{"formula": "Pt3In2", "sg": "P63/mmc", "case": "Ag substituting for Pt, 1 in 24", "xc": "DFT-PBEsol", "DOS near E_F (about ±0.4 eV) [states/eV per atom]": 0.226}
{"formula": "TiNb5Mo4Co2", "sg": "No. 107", "xc": "DFT-HSE06", "DOS near E_F (about ±0.4 eV) [states/eV per atom]": 0.596}
{"formula": "TaZn2", "sg": "P63/mmc", "case": "In substituting for Zn (6-fold site), 1 in 24", "xc": "r2SCAN+SOC", "DOS near E_F (about ±0.4 eV) [states/eV per atom]": 0.466}
{"formula": "TaIrNiZn", "sg": "No. 119", "case": "copper replacing iridium, 1/8 substitution", "xc": "HISS", "DOS near E_F (about ±0.4 eV) [states/eV per atom]": 0.220}
{"formula": "Hf2MoPtSi2", "sg": "No. 26", "xc": "DFT-HSE06", "DOS near E_F (about ±0.4 eV) [states/eV per atom]": 0.493}
{"formula": "TaPd9Sb2", "sg": "No. 123", "xc": "PBEsol+SOC", "DOS near E_F (about ±0.4 eV) [states/eV per atom]": 0.535}
{"formula": "Cu2Al3", "sg": "No. 164", "case": "tin replacing aluminum (6-fold site), 1/18 substitution", "xc": "BEEF-vdW", "DOS near E_F (about ±0.4 eV) [states/eV per atom]": 0.301}
{"formula": "BaScIrO6", "sg": "No. 149", "case": "neutral iridium self-interstitial, supercell of 27 atoms", "xc": "DFT (LDA)", "DOS near E_F (about ±0.4 eV) [states/eV per atom]": 0.470, "electron spin polarization in an energy window around E_F [%]": -2.58, "net μ_spin per cell [μ_B]": 8.178, "largest local spin magnetic moment μ_spin [μ_B]": 1.398}
{"formula": "CuMnZrS4", "sg": "No. 74", "case": "neutral manganese on the zirconium site, supercell of 28 atoms", "xc": "DFT-PBEsol", "DOS near E_F (about ±0.4 eV) [states/eV per atom]": 0.517, "electron spin polarization in an energy window around E_F [%]": -10.17, "net μ_spin per cell [μ_B]": 15.16, "largest local spin magnetic moment μ_spin [μ_B]": 3.044}
{"formula": "CoPt3", "sg": "Pm-3m", "case": "Zr substituting for Pt, 1 in 24", "xc": "HISS", "DOS near E_F (about ±0.4 eV) [states/eV per atom]": 0.411, "electron spin polarization in an energy window around E_F [%]": -2.90, "net μ_spin per cell [μ_B]": 25.03, "largest local spin magnetic moment μ_spin [μ_B]": 2.532}
{"formula": "Ga3Bi", "sg": "No. 99", "case": "antimony replacing bismuth, 1/8 substitution", "xc": "DFT-r2SCAN", "DOS near E_F (about ±0.4 eV) [states/eV per atom]": 0.436}
{"formula": "Ta4Nb2C3", "sg": "No. 156", "case": "nitrogen replacing carbon (site 1 of 3), 1/12 substitution", "xc": "DFT-r2SCAN", "DOS near E_F (about ±0.4 eV) [states/eV per atom]": 0.303}
{"formula": "Mg3Au", "sg": "P63cm", "case": "Cu substituting for Au, 1 in 6", "xc": "DFT (LDA)", "DOS near E_F (about ±0.4 eV) [states/eV per atom]": 0.305}
{"formula": "Pd2P", "sg": "No. 36", "xc": "DFT-PBEsol", "DOS near E_F (about ±0.4 eV) [states/eV per atom]": 0.336}
{"formula": "PdWP2", "sg": "No. 194", "case": "arsenic replacing phosphorus, 1/16 substitution", "xc": "SG4", "DOS near E_F (about ±0.4 eV) [states/eV per atom]": 0.298}
{"formula": "Mo3S3Br", "sg": "No. 148", "xc": "MS0", "DOS near E_F (about ±0.4 eV) [states/eV per atom]": 0.539}
{"formula": "SnGeIn4Se8", "sg": "No. 160", "case": "neutral indium-site vacancy (6-fold site), supercell of 28 atoms", "xc": "DFT-HSE06", "DOS near E_F (about ±0.4 eV) [states/eV per atom]": 0.165}
{"formula": "TiAs(001)", "sg": "No. 198", "case": "7.5 Å thick film", "xc": "DFT-HSE06", "DOS near E_F (about ±0.4 eV) [states/eV per atom]": 0.599}
{"formula": "full-Heusler HfNi2Sn", "xc": "HSE12", "DOS near E_F (about ±0.4 eV) [states/eV per atom]": 0.271}
{"formula": "Ir5AuZn6", "sg": "Immm", "case": "neutral Au-on-Ir antisite (site 3 of 3), 24-atom cell", "xc": "DFT-HSE06", "DOS near E_F (about ±0.4 eV) [states/eV per atom]": 0.242}
{"formula": "Sn2Si5C4Ge3", "sg": "Cm", "case": "P substituting for Ge (next to 4 Si), 11.1% P", "xc": "rev-vdW-DF2", "DOS near E_F (about ±0.4 eV) [states/eV per atom]": 0.197}
{"formula": "Sc4PdCu2Ga", "sg": "No. 166", "xc": "DFT-HSE06", "DOS near E_F (about ±0.4 eV) [states/eV per atom]": 0.526}
{"formula": "HfTaNb", "sg": "No. 129", "xc": "DFT (LDA)", "DOS near E_F (about ±0.4 eV) [states/eV per atom]": 1.468}
{"formula": "Ba6Ga2O", "sg": "P21/c", "case": "Cs substituting for Ba (site 1 of 3), 1 in 24", "xc": "DFT-PBEsol", "DOS near E_F (about ±0.4 eV) [states/eV per atom]": 0.931}